ThY₃ (P6₃/mmc, #194)
functional: r2SCAN
cell volume per atom: 33.4 A^3/atom

(11-26) Mo₄Sc₃ surface (R-3m, #166)
functional: r2SCAN
specific surface energy: 1.69 J m⁻²

Ta3Sb (Pm-3n), (100) surface
functional: r2SCAN
work function φ: 3.85 eV

TlMnCl3 (Pnma)
functional: r2SCAN
E_form: -1.47 eV/atom

ULiNa₂O₄ (I4/mmm, #139)
functional: HSE06
computed Eg^dir: 3.66 eV

Ru₂B₃ (P6₃/mmc, #194)
functional: r2SCAN
E_form: -0.36 eV/atom

ordered Sn₀.₅Si₀.₅C (Pna2₁, #33)
functional: r2SCAN+rVV10
rigidity modulus: 137 GPa
tensile modulus: 330 GPa

BaZr(BO3)2 (R-3c)
functional: HSE06
a-axis lattice thermal conductivity at 300 K (BTE, HSE06): 2.46 W/m·K
HSE06 phonon thermal conductivity in the b direction at 300 K from Boltzmann transport theory: 2.46 W/m·K
lattice thermal conductivity along the c axis at 300 K (BTE, HSE06): 1.84 W/m·K
Λ50 at 300 K (phonon BTE, HSE06): 7.2 nm
mean lattice contribution to the thermal conductivity at 300 K with all elements monoisotopic (Boltzmann equation, HSE06): 2.29 W/m·K
four-phonon scattering fraction for heat-carrying phonons at 300 K (BTE, HSE06): 26.0 %

PtPb (P63/mmc), (21-30) surface
functional: r2SCAN
specific surface energy: 0.77 J m⁻²

Ni₃As₂ (trinickel diarsenide) (Ibam, #72)
functional: anisotropic Eliashberg theory in r2SCAN
Tc (anisotropic Eliashberg, r2SCAN, any SOC correction included): 0.2 K

Bi₆IO₁₂ (R-3, #148)
functional: r2SCAN+rVV10
computed band-gap energy: 0.33 eV

Mn3Al4 (I4/mmm), (001) surface
functional: r2SCAN
specific surface energy: 1.31 J m⁻²

K2PaF7 (C2/c)
functional: TASK
computed offset of the lowest direct gap above the band gap from the TASK meta-GGA: 0.00 eV

(11-21) CrNbSi surface (P-62m, #189), no spin
functional: PBEsol
specific surface energy: 2.79 J m⁻²

ordered Ba₀.₅Ca₀.₅TiO₃ (Amm2, #38)
functional: r2SCAN
bulk modulus B: 101 GPa

ScMoO4 (P2/c)
functional: r2SCAN0
cell volume per atom: 11.0 A^3/atom